Calculated properties

We ran r2SCAN meta-GGA on the (114) surface of MgNi2Si2 (I4/mmm) (no spin) and found that its surface energy is 1.41 J/m². We ran r2SCAN meta-GGA on Si₂C₆H₁₈S (100) (C2/c) and found that its surface energy is 0.02 J/m². When a (101) slab of NaP₅ (sodium phosphide) (Pnma) is calculated with r2SCAN meta-GGA, the surface energy is 0.46 J/m². When the (110) surface of Al2SbAs (I-42d) is calculated with r²SCAN+rVV10, the surface energy is 0.84 J/m². We ran r2SCAN meta-GGA on a (112) slab of DyPt₂Si₂ (dysprosium platinum silicide) (I4/mmm) and found that its surface energy is 1.40 J/m². We ran r2SCAN meta-GGA on a (110) slab of Ca₆Zn₂N (calcium zinc nitride) (Fm-3m) and found that its surface energy is 0.65 J/m². We ran r2SCAN meta-GGA on Li₄ZrNbTe₂O₁₂ (001) (P1) and found that its surface energy is 0.56 J/m². We ran r2SCAN meta-GGA on a (31-1) slab of Ba₂O(SO₄) (C2/m) and found that its surface energy is 0.45 J/m². We ran r2SCAN meta-GGA on intermetallic Sc₃MgCo₈ (01-12) (R3m) and found that its surface energy is 1.99 J/m². When a (11-20) slab of BiSb (bismuth antimonide) (R3m) is calculated with r²SCAN+rVV10, the surface energy is 0.66 J/m². When the (110) surface of BeZnSi2P4 (I-4) is calculated with r2SCAN meta-GGA, the surface energy is 1.08 J/m². When the (0001) surface of Zr5AgSn3 (P63/mcm) is calculated with r2SCAN meta-GGA, the surface energy is 1.54 J/m². When intermetallic YMoFe₁₁ (013) (Imm2) is calculated with r2SCAN meta-GGA, the surface energy is 2.32 J/m². We ran r2SCAN meta-GGA on intermetallic CaNi₃Zn₂ (11-20) (P6/mmm) (no spin) and found that its surface energy is 1.48 J/m². We ran r2SCAN meta-GGA on intermetallic Co₂GaAl (211) (Fm-3m) and found that its surface energy is 2.31 J/m². We ran r2SCAN meta-GGA on a (100) slab of MgPd₄H₄ (magnesium palladium hydride) (I4/m) and found that its surface energy is 1.07 J/m².